DFT results

Task: estimate the M06-HF result for AgAuIn2Te4 [I-42m, No. 121].
Answer: calculated band gap 5.06 eV

Task: estimate the rev-vdW-DF2 result for CP2OSe2 [P212121, No. 19] (remark: doubtful).
Answer: hole mass (harmonic mean over directions) 4.598 m_e

Q: What does HSE06 give for CrSi2 [Fddd]?
A: The formation energy is 0.00 eV per atom.
Experiment gives CrSi2 (P6222) a formation enthalpy of -77.4 kJ/mol (298.15 K).

Q: What does r2SCAN+SOC give for V9O17 [P-1, No. 2] (ε_biax = +1.5% in the (001) plane) (remark: doubtful: the cells may differ in a second way, such as a distortion that only some of them made, so their differences needn't come from the stated change)?
A: The density of states within about 0.4 eV of the Fermi level is 0.405 states/eV per atom and the largest spin moment on one atom is 1.462 μB.

Q: What does MACE-MPA-0 (machine-learned potential) give for Ge5Si8C [R3m]?
A: The volume is 20.0 Å³ per atom.

Q: What does HSE06 give for orthorhombic BaSi2 [Pnma] (at 2 GPa)?
A: The calculated band gap is 1.26 eV.
As measured, BaSi2 (orthorhombic, BaSi2 type, Pnma) at ambient pressure has a band gap of 1.3 eV (300 K, indirect; one of two listed values).

Q: What does HSE06 give for V5RuGe2 [P-4m2, No. 115] (-2.4% axial strain along [100] at fixed cross-section)?
A: The density of states within about 0.2 eV of the Fermi level is 0.371 states/eV per atom, the energy relative to the unstrained cell is 10.21 meV/atom and the uniaxial stress, positive in tension is -10.94 GPa.

Q: What does HSE06+D3(BJ) give for Hf2ZrSnS8 [P2/m, No. 10] (remark: doubtful: it includes the strain energy of another functional's geometry)?
A: The energy relative to the P2 order is -0.706 meV/atom.

Task: estimate the MACE-MPA-0 (machine-learned potential) result for Y5Nb2O12 [C2/m, No. 12].
Answer: bulk modulus 149 GPa

Q: What does r2SCANh give for Zr2TiVS8 [P-3m1, No. 164] (under 2 GPa)?
A: The magnetic moment is 0.08 μB per atom.

Task: estimate the PBEsol result for B5Al3N4As4 [R3m, No. 160].
Answer: formation energy -0.24 eV per atom

Q: What does HSE06+BSE give for SO3 [P21/c] (+2.25% shear strain between [001] and [010])?
A: The binding energy of the lowest direct exciton is 2.232 eV, the energy of the lowest bright exciton is 5.806 eV, the onset of strong absorption (10 per μm) is 5.662 eV, the reflectance at 589 nm is 6.724 % and the refractive index at 589 nm is 1.700.

Q: What does r2SCAN+D3(BJ) give for C2H2N2S [Pnma, No. 62] (under 4 GPa)?
A: The change in volume is -20.22 %.

Task: estimate the rMGGAC result for HfRu2Cu [P4/mmm, No. 123] (under 8 GPa).
Answer: calculated band gap 0.00 eV

Task: estimate the HSE06 result for Si9C7 [P3m1, No. 156] (under 4 GPa).
Answer: calculated band gap 0.00 eV

Task: estimate the r²SCAN result for MgY2SnO6 [P-6m2].
Answer: formation energy -3.04 eV per atom

Task: estimate the revM11 result for AgFeClBr3 [P1, No. 1].
Answer: largest spin moment on one atom 4.021 μB

Q: What does PBEsol give for HgPb3Se2Te2 [Cmmm, No. 65] (ε_biax = -1.2% in the (010) plane)?
A: The volume is 29.1 Å³ per atom.

Q: What does SevenNet-0+D3(BJ) (machine-learned potential) give for C26H16O2 [P2/c, No. 13]?
A: The formation energy is -0.09 eV per atom.

Q: What does SCAN+rVV10 give for ordered InP0.5As0.5 [P3m1, No. 156] (remark: doubtful: it includes the strain energy of another functional's geometry)?
A: The energy relative to the P-3m1 order with 12% unlike pairs is -1.975 meV/atom.

Task: estimate the LDA result for ordered CuSn0.5Ge0.5O3 [Pmm2, No. 25] (ε_biax = -0.5% in the (001) plane).
Answer: density of states within about 0.2 eV of the Fermi level 0.464 states/eV per atom

Q: What does vdW-DF2 give for Ti3Cr2C2N3 [I4mm] (at 12 GPa)?
A: The calculated band gap is 0.00 eV.

Q: What does PBEsol give for Ir3Ge7-type trimolybdenum heptaantimonide?
A: The calculated band gap is 0.00 eV.

Q: What does LAK give for TaRuPd4 [F-43m]?
A: The calculated band gap is 0.00 eV.